Simulation summary

Q: What does DFT (r2SCAN) give for Au at the Σ5 (001) twist grain boundary in bcc Mo (one solute atom per 0.99 nm²) (remark: only its sign was checked against measurements)?
A: The Δ(2γ_int) per solute atom in the Rice-Wang model, solute at its most stable site on either fracture surface (negative = embrittling) is -1.29 eV and the change in the Griffith work of interfacial separation due to the solute (most stable site on either fracture surface) is -0.21 J/m^2.

Task: estimate the r²SCAN with HSE06 band edges result for Bi on Se's site in zinc-blende ZnSe (F-43m) (remark: spin-orbit coupling matters here, and is left out; the host's gap may be too narrow; this method missed its lab check).
Answer: charge-state transition level (0/+1) referenced to the VBM 0.74 eV, charge-state transition level (0/+1) under the CBM 1.68 eV, charge-state transition level (-1/0) referenced to the VBM 1.31 eV and charge-state transition level (-1/0) under the CBM 1.11 eV

Task: estimate the r²SCAN with semicore states result for a Ga atom (bonded to 5 O at 1.87 to 2.09 Å) in amorphous InGaZnO_x (In/Ga/Zn molar ratio 1/4/1) (melt-quench model no. 8, without defects) (remark: such values missed their lab check; a learned potential made the glass).
Answer: gallium-71 quadrupolar coupling C_Q -12.6 MHz

Task: estimate the r²SCAN molecular dynamics result for the recoil ejection of O from the surface of fluorinated monoclinic ZrO2(001) with 7.5 bridging F per nm² (one trajectory with 12.27 eV imparted along the outward normal to O lying 1.75 Å below the uppermost atom and held to the surface by 3 O-Zr bonds, 1.07 nm² surface cell at 0 K).
Answer: maximum attractive force on the departing O atom 5.39 eV/Å, displacement of O along the outward surface normal at the maximum restoring force 1.96 Å, polar ejection angle θ as the O clears the surface 22 °, in-plane kinetic energy of O on leaving the surface 0.10 eV, E_k(slab) when the O gets clear of the surface 0.78 eV and maximum substrate atom displacement at the moment of O escape 0.43 Å

Q: What does DFT (r2SCAN) give for a Zn atom (with a share of the trapped electrons; neighbours O at 1.89, 2.04 and 2.14 Å; nearest metal Zn at 2.39 Å; 3.36 Å from the defect) at interstitial H (charge -1; as a hydroxyl; nearest metals Zn at 2.2 Å, Zn at 2.4 Å, Ga at 2.4 Å, Zn at 2.7 Å and Zn at 2.8 Å) in amorphous InGaZnO_x (In/Ga/Zn molar ratio 1/3/6) (remark: not checked against measurements; a learned potential made the glass; metals trap two of the electrons, and in HSE06 such forms are almost never as stable as charge +1; includes a lasting rearrangement of the glass; without the cell's charged background, about 0.2 eV higher per unit of positive charge; with the core hole its sign may differ)?
A: The initial-state Zn 1s core-level shift (CLS) from the mean Zn binding energy in the defect-free film is 0.77 eV and the ΔE_B(Zn 1s, initial state) with respect to the same site in the defect-free cell is 0.41 eV.

Q: What does HSE06 on r²SCAN geometries give for substitutional In on the Ge site at the 30° Shockley partial dislocation in Ge (Fd-3m) (Burgers vector 1/6⟨112⟩, line along ⟨110⟩, glide plane (111), core structure: glide set, with its core atoms paired along the line, one defect per 16.1 Å of line) (remark: not checked against measurements; an electronic state is unsure)?
A: The thermodynamically stable defect charge state at the core, midgap Fermi level is -1 e and the most stable charge state in the bulk with the Fermi level at mid-gap is -1 e.

Task: estimate the rev-vdW-DF2 result for the acetylacetonate detachment step on Al–Ru-terminated RuAl(110) (Al(CH3CH(CH2)CH3)2(acac)* → Al(CH3CH(CH2)CH3)2* + acac*) (acac: acetylacetonate) (remark: this method missed its lab check; the barrier may be too low, as DFT didn't follow the whole path; DFT didn't follow the whole path).
Answer: activation energy (E_a) relative to the adsorbed reactant state 1.00 eV and transition-state energy relative to the gas-phase reactant -1.47 eV

Task: estimate the r²SCAN on r²SCAN+rVV10 geometries result for intact adsorbed benzaldehyde on Ru(0001) slab with H adatoms in threefold fcc sites at full monolayer coverage (at a coverage of 0.99/nm²).
Answer: Φ_(surface+adsorbate) 4.81 eV

Q: What does binary-encounter-Bethe (BEB) theory on G0W0 levels//ωB97X-D3(BJ) give for gaseous NbF4(NEtMe) (name: (ethylmethylamido)tetrafluoroniobium) (remark: not checked against measurements)?
A: The maximum total electron ionization cross section σ_max is 19.0 Å² and the E(σ_max) for electron-impact ionization is 94 eV.

Task: estimate the RPBE result for an As dangling bond (backed by one As, one Ga and one In) near the interface of Al2O3 on As-terminated In0.5Ga0.5As(001) (1.4 Å into the In0.5Ga0.5As from interface 2, the lower As-terminated (001) face of In0.5Ga0.5As against Al2O3, total charge 0, reaction: among the atoms of As-H + HCl, a step that breaks As-H, As-H and Ga-As and forms As-As and H-H) (remark: one path at one site in one model; not checked against measurements).
Answer: energy of the reaction's starting structure, taking the isolated uncharged passivated site plus HCl in vacuum as zero 0.20 eV and final-state energy E_FS measured from the neutral passivated site and gas-phase HCl at infinite separation 0.92 eV

Task: estimate the r²SCAN on r²SCAN+rVV10 geometries result for a surface Ga atom (bonded to 3 O, and to F of the adsorbate; 0.1 Å below the adsorbate-free surface's top heavy atom; one of 2 alike) beside reacted WF6 (split into F5W (on Ga and O) and F (on Ga)) on clean β-Ga2O3(010) slab (at a coverage of 0.73/nm²) (remark: the surface is metastable, as it has a lower form; other products may be lower).
Answer: Bader atomic charge q(Ga) in the electronic ground state 1.94 e, net Bader charge of the core-ionized gallium atom, core-hole charge included 2.35 e and peak-to-peak variation of the initial-state gallium 2p3/2 shift among like atoms 0.62 eV

Task: estimate the HISS result for substitutional nitrogen (N_O) near the interface in an amorphous SiO2-on-InGaZnO4 stack, both layers amorphous (1.1 Å from interface 2 on the amorphous InGaZnO4 side) (remark: one site in one model; a metastable level in HSE06; the glass itself may hold the carrier; includes a wider rearrangement of the stack; the same calculation in HSE06 missed its lab check).
Answer: (+3/+2) charge transition level above the VBM of amorphous InGaZnO4 0.32 eV

Task: estimate the DFT (PBEsol) result for an SnS-type monolayer of SnSiSe2 (Si and Se above, Sn and Se below) (in a form with the polar displacement turned along the zigzag axis, on the polar form's lattice) (remark: not checked against measurements; the gap closes away from the polar form, so it's sensitive to the k-mesh).
Answer: total energy with respect to the polar structure 104.14 meV per 4-atom cell

Q: What does PW6B95-D3(BJ)//ωB97X-D3(BJ) give for ReF6 + AlH3 → ReHF5 + AlH2F (gas-phase ligand exchange) (remark: not checked against measurements; strong spin-orbit coupling is left out)?
A: The H(TS) − H(separated reactants) at 298 K, doublet path, step 2 of 2 is -115.2 kJ/mol.

Q: What does r²SCAN+rVV10 with HSE06 band edges give for a substitutional Pt impurity at the Hf site in 1T-HfS2 (P-3m1) (remark: spin-orbit coupling matters here, and is left out; less sure for a partly filled d or f shell; a charge may not be stable)?
A: The charge-state transition level (-1/0) referenced to the VBM is 1.71 eV, the charge-state transition level (-1/0) under the CBM is 0.15 eV, the charge-state transition level (-2/-1) referenced to the VBM is 1.82 eV and the charge-state transition level (-2/-1) under the CBM is 0.03 eV.

Task: estimate the RPBE//rev-vdW-DF2 result for the reaction Ir(hfac)(CO)2* → Ir(hfac)(CO)* + CO* on Ir(211) precovered with 1.1 hfac per nm² (1.82 nm² cell, hfac: hexafluoroacetylacetonate).
Answer: activation energy (E_a) relative to the adsorbed reactant state 0.01 eV, transition-state energy relative to the gas-phase reactant -0.90 eV and E_TS(covered) − E_TS(clean), both relative to the gas phase 0.74 eV